1. GaN(10-10), with one F on each top Ga and one H on each top N, Cl atom (in Cl2MoO2; bonded to Mo; one of 2 alike) of reacted MoO2Cl2 (turned into Cl2FMoO2 (with F from the slab, on F and Ga)), coverage 1.01 per nm²: r2SCAN on r2SCAN+rVV10 geometries (remark: other products may be lower) ground-state q_Bader(Cl) -0.52 e, Bader charge on Cl in the core-hole state, including the charge of the hole 0.10 e, adsorbate Bader electron gain in the core-hole state (overstates charge transfer) 0.18, range (max − min) of Cl 2p3/2 shifts over like atoms in the initial-state approximation 0.16 eV